Simulation summary

* Cr2MnCo [P4mm]: r2SCAN plasma frequency ωp 1.98 eV, Fermi velocity vF (rms) 2.22 ×10⁵ m/s, electrical resistivity times electron MFP 36.6 ×10⁻¹⁶ Ω m², ωp,min 1.92 eV, Drude plasma energy (maximum over directions) 2.00 eV, figure of merit ρλ along the optimal transport axis 35.1 ×10⁻¹⁶ Ω m²
* W8Ru [I4/mmm]: r2SCAN K0 317 GPa
* BiMnAlO5 [Pbam]: r2SCAN+U shifted to the HSE06 gap index of refraction along a at a wavelength of 589 nm 2.44, n (E ∥ b, λ = 589 nm) 2.55, refractive index along the c axis at 589 nm 2.51
* La2MgFe2 [Cmmm]: r2SCAN electronic density of states at the Fermi level N(EF) 0.63 per eV per atom
* Cs3Al2Bi3 [P21/m]: r2SCAN+rVV10 closest Al–Bi contact distance 2.75 angstrom, closest Cs–Bi contact distance 3.71 angstrom
* YbTl [Pm-3m]: r2SCAN electronic density of states at the Fermi level N(EF) 0.71 per eV per atom
* BaMg2PdZn [P4/mmm]: r2SCAN absolute value of the nuclear quadrupole coupling constant of magnesium 16.7 MHz, highest Mg NQR frequency 4.95 MHz, principal EFG component Vzz at the Pd site -4.77 ×10²¹ V/m², EFG asymmetry parameter η at the Pd site 0.00, absolute value of the nuclear quadrupole coupling constant of palladium 76.1 MHz, highest Pd NQR frequency 22.8 MHz
* Ba2UTe4 [Pbam]: r2SCAN+rVV10 average Bader volume per Ba atom 29.4 Å^3, average Bader volume per U atom 23.6 Å^3, average Bader volume per Te atom 48.6 Å^3
* YbMgCdP2 [P3m1]: r2SCAN formation energy from the elements -0.9 eV/atom
* ErSnGe [Cmcm]: r2SCAN formation energy from the elements -0.7 eV/atom
* CaPd3Sb [Imma]: r2SCAN mean atomic volume 20 Å3/atom
* LaScCu2 [P4/mmm]: r2SCAN σ_abs/V for a small spherical nanoparticle in water at λ = 400–700 nm 21 μm²/μm³, σ_abs/V for a small spherical nanoparticle in water at λ = 700–1350 nm 7.1 μm²/μm³
* SrAgZnSn2 [I-4m2]: r2SCAN electronic density of states at the Fermi level N(EF) 0.22 per eV per atom
* SnSbTeSe2 [P21/m]: r2SCAN+rVV10 4p-projected local density of states at the Fermi level per eV per selenium atom 0.33
* aluminum iodide [P21/c]: r2SCAN+rVV10 principal EFG component Vzz at the Al site -2.91 ×10²¹ V/m², EFG asymmetry parameter η at the Al site 0.63, absolute value of the nuclear quadrupole coupling constant of aluminum 10.3 MHz, highest Al NQR frequency 2.90 MHz
* TaNi9Ge2 [P4/mmm]: r2SCAN 5d-projected local density of states at the Fermi level per eV per tantalum atom 0.19, 3d-projected local density of states at the Fermi level per eV per nickel atom 0.31, 4s-projected local density of states at the Fermi level per eV per germanium atom 0.004, 4p-projected local density of states at the Fermi level per eV per germanium atom 0.30